Computed values

We ran r2SCAN ΔSCF on the metal atom (of those within 4 Å) whose 1s level changes most at interstitial H (charge +1) in amorphous indium zinc oxide with an atomic In:Zn ratio of 5:1 (remark: not checked against measurements; a learned potential made the glass; some sites include a lasting rearrangement of the glass) and found that its scatter (1σ) of the core-level In 3d binding-energy shift (over 21 sites where that is In) is 0.24 eV and its scatter (1σ) of the core-level Zn 2p binding-energy shift (over 7 sites where that is Zn) is 0.37 eV.
We ran HSE06 ΔSCF on r2SCAN geometries on the metal atom (of those within 4 Å) whose 1s level changes most at an O vacancy (charge +2) in amorphous indium zinc oxide with an atomic In:Zn ratio of 1:2 (remark: not checked against measurements; a learned potential made the glass; some sites aren't minima in HSE06; some sites include a lasting rearrangement of the glass) and found that its scatter (1σ) of the core-level In 3d binding-energy shift (over 9 sites where that is In) is 0.21 eV.